Computed values

| Crystal | Symmetry | System | Functional | Remark | Result |
|---|---|---|---|---|---|
| trigonal InGaTe(11-20) | P3m1, trigonal | 6.2 Å film | HSE | doubtful: it includes the strain energy of another functional's geometry | surface energy 0.2 J/m² |
| chalcopyrite magnesium silicon arsenide | - | Bi replacing Mg, 1 in 16 | GGA-PBEsol | - | substitution energy 2.6 eV |
| AuBiO2 | C2/m | - | BEEF-vdW | - | calculated widest gap near the Fermi level 1.192 eV; calculated gap between filled and empty levels 1.192 eV |
| rhombohedral Sc2Ru3Ni | R-3m, rhombohedral | - | r²SCAN | - | density of states within about 0.4 eV of the Fermi level 0.769 states/eV per atom |
| monoclinic CaZr5N6(010) | C2/m, monoclinic | 14.6 Å film | HSE | - | work function 2.6 eV |
| rhombohedral ZnIrF6 | R-3, rhombohedral | neutral antisite Zn on the Ir sublattice, 32-atom cell | GGA-PBEsol | - | density of states within about 0.4 eV of the Fermi level 0.421 states/eV per atom; spin polarisation near the Fermi level -70.04 %; net spin moment of the cell 5 μB; largest spin moment on one atom 0.805 μB |
| In4GaAs4Sb | I-4m2 | (100) surface, 6.5 Å film | r2SCAN+SOC | doubtful: it includes the strain energy of another functional's geometry | surface energy 0.6 J/m² |
| In3Al2P3Sb2 | R3m | (11-20) surface, 8.4 Å film | AM05 | doubtful: it includes the strain energy of another functional's geometry | surface energy 0.5 J/m² |
| eta2-AlCu | - | - | r²SCAN | doubtful | density of states within about 0.4 eV of the Fermi level 0.184 states/eV per atom |
| tetragonal Cd2HgS2Te(100) | I-4m2, tetragonal | 4.3 Å film | r2SCAN+D4 | - | surface energy 0.3 J/m² |
| Co2Pt | - | (001) film, about 11 Å thick | HISS | doubtful: the run may have ended in a false, metastable or unconverged electronic or spin state | net magnetic moment 1.5 μB per atom |
| tetragonal GaAl2BN4 | I-4, tetragonal | - | mTASK | - | mean electron effective mass 0.42 electron masses |
| tetragonal InGa5Al2N8 | P-4m2, tetragonal | Si replacing N (next to 1 Al and 3 Ga), 1 in 16 | TM | doubtful | calculated widest gap near the Fermi level 0.510 eV |
| MgZn2O3 | C2221 | (110) surface, 8.6 Å film | r²SCAN | - | surface energy 1.9 J/m² |
| orthorhombic Hf2Co5B4 | Fmmm, orthorhombic | - | r²SCAN | - | lattice constant a 4.851 Å; lattice constant b 8.709 Å; lattice constant c 10.66 Å |
| orthorhombic Pd2PtSn2(100) | Cmc21, orthorhombic | 8.6 Å film | r2SCAN+D3(BJ)-ATM | - | work function 4.6 eV |